DFT results

## polar orthorhombic (Pca2_1) ZrO2, Gd on 6.25% of cation sites, Ti on 3.12% of cation sites, compensating O vacancies on 1.56% of O sites, stress-free, one quasi-random Zr29Gd2TiO63 cell, uniform polarization reversal through the tetragonal structure
DFT-LDA results
remark: not checked against measurements
switching barrier: 15.1 meV per formula unit
energy of the reversed state relative to the start, with the dopants left in place: -0.3 meV per formula unit
spontaneous polarization (half the charge switched along c): 49.4 μC/cm²

## wurtzite GaN with Sc on 25% of the cation sites, (0001) film at 0% biaxial strain, one quasi-random Ga36Sc12N48 cell
r2SCAN+rVV10 results
remark: not checked against measurements
electromechanical coupling kt²: 7.2 %

## diamond cubic Si in Fd-3m, Y on Si's site, charge +1, atom: Si with 4 Si at 2.35 to 2.38 Å, 3.7 Å from the defect
PBEsol ΔSCF on r2SCAN geometries results
remark: such values missed their lab check; one k-point can split like atoms by about 0.3 eV; the frozen core may make Si's shifts 10 to 20% too large
core-level Si 2p binding-energy shift (relative to the perfect crystal): 0.50 eV

## monoclinic HfO2 in P2_1/c, H–F defect pair (H(i)–F(i)), net spin 1 μB at charge +1 and 0 μB at charge 0
DD-r2SCAN results
remark: the host also self-traps holes; from an extrapolated curve; such barriers missed their lab check, and real ones can be far lower
classical capture barrier from the configuration-coordinate curves (hole capture at charge 0): 0.00 eV
Marcus capture barrier (hole capture at charge 0): 0.01 eV